DFT results

r2SCAN predicts that the Ca-La-Au-In compound CaLaAuIn [F-43m, no. 216] has a mean Bader charge (Ca) of 1.37 e, a mean Bader charge (La) of 1.38 e, a mean Bader charge (Au) of -1.53 e and a mean Bader charge (In) of -1.22 e.

r2SCAN gives the praseodymium ruthenium phosphide PrRu2P2 [I4/mmm, no. 139] a resistivity times mean free path along worst axis of 18.6 ×10⁻¹⁶ Ω m².